First-principles data

With LAK + Landauer transport, we obtain for Sc at the Σ3 (111)[1-10] STGB of Mo (bcc) (sitting substitutionally on Mo positions, solute excess counted as 5.82 solute atoms per nm²) (remark: the same calculation in r2SCAN missed its lab check on pure metals' clean boundaries; may not be converged) a solute-induced increase in specific grain boundary resistance of 0.705 fΩ m², a specific resistance of 1.51 fΩ m², a mean electron reflectivity of 63.7 % and a Landauer G/A of 0.4216 ×10¹⁵ S/m².

Calculations on the hcp Ru (10-13)[1-210] symmetrical tilt grain boundary containing Co (sitting substitutionally on Ru positions, solute excess counted as 4.5 solute atoms per nm²) with LDA + Landauer transport (remark: the same calculation in r2SCAN missed its lab check on pure metals' clean boundaries; the functionals differ widely on the added resistance; what a magnetic solute adds depends strongly on the functional; the functionals differ on the solute's moment; may not be converged; its magnetic state is unsure) yield a solute-induced increase in specific grain boundary resistance of 0.030 fΩ m², a specific resistance of 0.348 fΩ m², a mean electron reflectivity of 37.9 % and a Landauer G/A of 1.089 ×10¹⁵ S/m².